Formula, Symmetry, Functional, Formation energy [eV/atom]
Se4TeTi, #12, optB88-vdW, -0.55